Computed values

Crystal	Method	Result
Se_Si defect at film site 1 of Si/a-Ti0.33Si0.67 interface sample 2 (coordination environment: 2 Ti, 3 Si)	PET-MAD (a learned potential, unrelaxed)	segregation energy ΔE_seg vs. bulk -1.26 eV
Ga_Si point defect with 4 Ti, 2 Ge and 2 Si neighbours in amorphous Ti0.33(Si,Ge)0.67 at its contact with the Si0.5Ge0.5 substrate (site 7 of sample 4)	r2SCAN (VASP, relaxed)	segregation energy ΔE_seg vs. bulk -0.429 eV; change in electron Schottky barrier height 0.00746 eV; volume change on adding the dopant 2.05 Å³
P for Si in the film (site 1, with 1 Ti and 3 Si as neighbours) at a contact of amorphous Ti0.50Si0.50 on Si, sample 10	PET-MAD (a learned potential, unrelaxed)	segregation energy ΔE_seg vs. bulk -0.129 eV
arsenic dopant replacing germanium at site 1 of atomic plane 3 (coordinated by 4 Ge) at the interface between germanium and amorphous Ti0.50Ge0.50, sample 2	HSE06 + spin-orbit coupling	segregation energy ΔE_seg vs. bulk -0.697 eV; change in electron Schottky barrier height -0.371 eV
aluminum impurity in an open-volume site of an amorphous Ti0.50(Si,Ge)0.50 contact film on Si0.5Ge0.5 (site 1, empty coordination shell, sample 17)	PET-MAD (a learned potential, unrelaxed)	segregation energy ΔE_seg vs. bulk 0.566 eV
sample 9 of the Si0.5Ge0.5/amorphous Ti0.50(Si,Ge)0.50 junction with Si replaced by Sb at site 1 of plane 1 (neighbour shell of 1 Ti, 2 Ge and 2 Si)	r2SCAN (our DFT code, on VASP's structure)	segregation energy ΔE_seg vs. bulk -0.354 eV; change in electron Schottky barrier height -0.0802 eV
arsenic atom replacing silicon at film site 15, with 7 titanium and 1 silicon neighbours, in wide sample 6 of an amorphous Ti0.50Si0.50 contact to silicon	PET-MAD (a learned potential, unrelaxed)	segregation energy ΔE_seg vs. bulk -0.53 eV
P for Si in plane 2 (site 4, with 1 Ni and 4 Si as neighbours) at a contact of amorphous Ni0.50Si0.50 on Si, sample 2	PET-MAD (a learned potential, unrelaxed)	segregation energy ΔE_seg vs. bulk -0.153 eV
boron dopant replacing silicon at site 2 of atomic plane 5 (coordinated by 4 Si) at the interface between silicon and amorphous Ti0.50Si0.50, sample 5	r2SCAN (VASP, relaxed)	segregation energy ΔE_seg vs. bulk -0.49 eV; change in electron Schottky barrier height 0.839 eV; volume change on adding the dopant -10.8 Å³
B in a void of the film (site 1, with 3 Ti and 5 Ge as neighbours) at a contact of amorphous Ti0.50Ge0.50 on Ge, sample 2	r2SCAN (our DFT code, unrelaxed)	segregation energy ΔE_seg vs. bulk -0.623 eV; change in electron Schottky barrier height -0.0944 eV
S for Si in plane 1 (site 1, with 3 Ti, 2 Ge and 1 Si as neighbours) at a contact of amorphous Ti0.50(Si,Ge)0.50 on Si0.5Ge0.5, sample 2	r2SCAN (our DFT code, unrelaxed)	segregation energy ΔE_seg vs. bulk -1.71 eV; change in electron Schottky barrier height -0.0586 eV
In for Si in plane 5 (site 1, with 4 Si as neighbours) at a contact of amorphous Ti0.50Si0.50 on Si, sample 10	r2SCAN (VASP, relaxed)	segregation energy ΔE_seg vs. bulk -0.299 eV; change in electron Schottky barrier height 0.919 eV; volume change on adding the dopant 5.88 Å³
aluminum dopant replacing silicon at site 1 of atomic plane 3 (coordinated by 4 Si) at the interface between silicon and amorphous Ni0.50Si0.50, sample 1	r2SCAN (VASP, relaxed)	segregation energy ΔE_seg vs. bulk -0.751 eV; change in electron Schottky barrier height 0.333 eV; volume change on adding the dopant -2.56 Å³
Ga for Si in plane 1 (site 4, with 4 Ti and 4 Si as neighbours) at a contact of amorphous Ti0.50Si0.50 on Si, sample 3	HSE06 (our DFT code, unrelaxed)	segregation energy ΔE_seg vs. bulk -1.29 eV; change in electron Schottky barrier height 0.0825 eV
Sn_Si defect at film site 4 of Si/a-Ti0.62Si0.38 interface sample 2 (coordination environment: 6 Ti, 2 Si)	PET-MAD (a learned potential, unrelaxed)	segregation energy ΔE_seg vs. bulk 0.579 eV
antimony dopant replacing silicon at site 1 of atomic plane 3 (coordinated by 4 Si) at the interface between silicon and amorphous Ni0.50Si0.50, sample 3	PET-MAD (a learned potential, unrelaxed)	segregation energy ΔE_seg vs. bulk -0.0319 eV
boron dopant replacing germanium at site 3 of atomic plane 4 (coordinated by 3 Ge and 1 Si) at the interface between Si0.5Ge0.5 and amorphous Ti0.50(Si,Ge)0.50, sample 3	HSE06 + spin-orbit coupling	segregation energy ΔE_seg vs. bulk -0.487 eV; change in electron Schottky barrier height 0.707 eV
Sn for Si in plane 1 (site 1, with 1 Ti, 2 Ge and 2 Si as neighbours) at a contact of amorphous Ti0.50(Si,Ge)0.50 on Si0.5Ge0.5, sample 9	r2SCAN (our DFT code, on VASP's structure, k points: 4, spin orbit: False)	segregation energy ΔE_seg vs. bulk 0.0909 eV; change in electron Schottky barrier height -0.0577 eV
Se-doped a-Ti0.50(Si,Ge)0.50/Si0.5Ge0.5 contact (sample 4, dopant on Ge site 2 in plane 1, next to 2 Ti, 2 Ge and 2 Si)	PET-MAD (a learned potential, unrelaxed)	segregation energy ΔE_seg vs. bulk -1.40 eV
tin dopant replacing silicon at site 3 of atomic plane 4 (coordinated by 4 Si) at the interface between silicon and amorphous Ni0.50Si0.50, sample 4	PET-MAD (a learned potential, unrelaxed)	segregation energy ΔE_seg vs. bulk -0.0589 eV
boron dopant replacing silicon at site 1 of atomic plane 1 (coordinated by 4 Si) at the interface between silicon and amorphous Zr0.50Si0.50, sample 3	PET-MAD (a learned potential, unrelaxed)	segregation energy ΔE_seg vs. bulk -0.00342 eV
arsenic dopant replacing germanium at site 4 of atomic plane 2 (coordinated by 1 Ge and 3 Si) at the interface between Si0.5Ge0.5 and amorphous Ti0.50(Si,Ge)0.50, sample 11	PET-MAD (a learned potential, unrelaxed)	segregation energy ΔE_seg vs. bulk -0.209 eV
Si-site P at the junction of amorphous Ti0.50(Si,Ge)0.50 with Si0.5Ge0.5 (sample no. 1, layer 3, site no. 1, local environment: 2 Ge, 2 Si)	HSE06 + spin-orbit coupling	segregation energy ΔE_seg vs. bulk -0.611 eV; change in electron Schottky barrier height -0.629 eV
indium dopant replacing germanium at site 4 of atomic plane 3 (coordinated by 2 Ge and 2 Si) at the interface between Si0.5Ge0.5 and amorphous Ti0.50(Si,Ge)0.50, sample 1	r2SCAN (VASP, relaxed)	segregation energy ΔE_seg vs. bulk -0.523 eV; change in electron Schottky barrier height 0.608 eV; volume change on adding the dopant 5.70 Å³
selenium dopant replacing silicon at site 1 of atomic plane 1 (coordinated by 4 Si) at the interface between silicon and amorphous Ni0.50Si0.50, sample 3	HSE06 (our DFT code, unrelaxed)	segregation energy ΔE_seg vs. bulk -1.60 eV; change in electron Schottky barrier height -1.01 eV
Ga substituting for Si in atomic layer 1 of the interface between amorphous Zr0.50Si0.50 and Si (site 1, coordinated by 1 Zr and 4 Si, sample 1)	PET-MAD (a learned potential, unrelaxed)	segregation energy ΔE_seg vs. bulk -0.294 eV